{"compound": "gaseous Mo(CH2CHCH2)Cp(CO)", "method": "PBE0-D3(BJ)//ωB97X-D3(BJ)", "singlet–triplet gap (E_T − E_S) [kJ/mol]": 11.0}
{"compound": "disilicon dinitride oxide", "space_group": "Cmc21", "system": "K(Si) center, dopant-favourable growth limit, (Δμ_K, Δμ_Si) = (-1.05, -1.6) eV with respect to the elements", "method": "r2SCAN with HSE06 band edges", "remark": "not converged with the cell's size; not checked against measurements", "E_f(q = +2, E_F = E_VBM) [eV]": 7.55, "E_f(q = +1, E_F = E_VBM) [eV]": 8.64, "E_f(q = 0, E_F = E_VBM) [eV]": 10.45, "E_f(q = -1, E_F = E_VBM) [eV]": 11.77, "E_f(q = -2, E_F = E_VBM) [eV]": 14.51, "formation energy with the Fermi level at midgap [eV]": 7.90}
{"compound": "TiN(001)/monoclinic HfO2(010)/TiN(001) capacitor with excess oxygen (3.7 atoms/nm²)", "system": "O atom (bonded to 1 Ti at 1.93 Å and 2 Hf at 2.13 to 2.25 Å; 3.1 Å from the defect's centre; 2.1 Å into the monoclinic HfO2(010) from the electrode's outer plane) at O on N's site (in the electrode's outer plane) in a stack", "method": "PBEsol ΔSCF on r2SCAN geometries", "remark": "atoms' shifts narrowly missed their lab check; one small model of the interface", "change in the same atom's O 1s binding energy on introducing the defect [eV]": 0.05, "initial-state O 1s binding energy shift relative to the same atom in the defect-free structure [eV]": 0.07, "core-hole screening contribution to the O 1s shift with respect to the same atom in the absence of the defect [eV]": -0.02}
{"compound": "4H-silicon carbide", "system": "(V(C)–P(C)) defect complex, 4H polytype, charge 0, spin 1/2, on the hexagonal site of C and the quasi-cubic site of C, about Cs symmetry, nucleus: Si with 2 C at 1.95 Å, 1 P at 2.26 Å and 1 Si at 2.37 Å, 2.83 Å from the atom with the most spin", "method": "PBEsol on HSE06 geometries", "remark": "this charge is never the stable one; the isotropic part lacks core polarization", "²⁹Si isotropic hyperfine coupling constant [MHz]": -2.04, "²⁹Si anisotropic hyperfine parameter b (with A∥ = a + 2b) [MHz]": -3.97}
{"compound": "Al3Sc", "space_group": "Pm-3m", "system": "Zn on Sc's site", "method": "r2SCAN + defect scattering theory", "remark": "not checked against measurements", "residual resistivity per atomic percent in the dilute limit [μΩ cm per at.%]": 19.7}
{"compound": "AlN in the NaCl (B1) structure containing 4.17% zinc and 4.17% titanium on the metal sites", "system": "zero external stress, random alloy modelled by one Al44Zn2Ti2N48 SQS", "method": "DFT (LDA)", "remark": "not checked against measurements", "cell length a [Å]": 4.033}
{"compound": "strontium-doped Hf0.5Zr0.5O2, monoclinic P21/c polymorph, 6.25% cation-site substitution, 3.12% of O sites vacant as compensation", "system": "epitaxially strained to the (001) plane of the polar phase at 0% biaxial strain, in its own lowest-energy orientation, single Hf15Zr15Sr2O62 SQS", "method": "r2SCAN+rVV10", "effective coordination number around Sr": 5.6, "mean interatomic distance from Sr to its bonded neighbors [Å]": 2.415, "effective coordination number around Hf": 6.6, "mean interatomic distance from Hf to its bonded neighbors [Å]": 2.121, "effective coordination number around Zr": 6.5, "mean interatomic distance from Zr to its bonded neighbors [Å]": 2.133}
{"compound": "cuprite cuprous oxide", "system": "Ga(Cu) center", "method": "DFT (r2SCAN)", "r_min(Ga–O), charge state q = +2 [Å]": 1.88, "off-center displacement of Ga (charge state +2) [Å]": 0.74, "r_min(Ga–O), charge state q = +1 [Å]": 1.93, "off-center displacement of Ga (charge state +1) [Å]": 0.74, "r_min(Ga–O), charge state q = 0 [Å]": 2.03, "off-center displacement of Ga (charge state 0) [Å]": 0.73}